Computed values

When GeSnSTe [P4/mmm] is calculated with PBE, the enthalpy of formation is -0.17 eV per atom. We ran PBE on Al1 Au1 Fe1 Mn1 [F-43m] (remark: doubtful: it includes the strain energy of another functional's geometry) and found that its enthalpy of formation is -0.09 eV per atom. When N1 Zr1 [P63/mmc] is calculated with LDA, the enthalpy of formation is -1.89 eV per atom. When N1 Zr1 (Fm-3m) is measured, the formation enthalpy is -87 kcal/mol (298 K). When Al1 Ga1 O3 [R3] is calculated with PBEsol, the enthalpy of formation is -2.44 eV per atom. We ran PBE on WRe2 [Fmmm] (remark: doubtful: it includes the strain energy of another functional's geometry) and found that its enthalpy of formation is 0.20 eV per atom. When B3 BeTe is calculated with PET-OMAD-S (machine-learned potential), the enthalpy of formation is -0.35 eV per atom. When B7 N8 Sc1 [Amm2] is calculated with LDA (remark: doubtful: it includes the strain energy of another functional's geometry), the enthalpy of formation is -1.21 eV per atom. We ran PBE on ZrTa [Cmmm] (remark: doubtful: it includes the strain energy of another functional's geometry) and found that its enthalpy of formation is 0.19 eV per atom. We ran r²SCAN on Li1 Na1 S6 Ta2 [Cmmm] and found that its enthalpy of formation is -1.06 eV per atom. We ran SevenNet-l3i5 (machine-learned potential) on O3 Pb1 Ru1 Te1 [Amm2] and found that its enthalpy of formation is -0.60 eV per atom. We ran PBE on Co1 Fe4 Ni2 Pt1 [P4/mmm] (remark: doubtful: it includes the strain energy of another functional's geometry) and found that its enthalpy of formation is -0.07 eV per atom. When hexagonal WSi2 is calculated with PBEsol (remark: doubtful: it includes the strain energy of another functional's geometry), the enthalpy of formation is -0.38 eV per atom. In experiments on WSi2 (I4/mmm), the formation enthalpy is -94.1 kJ/mol (298 K).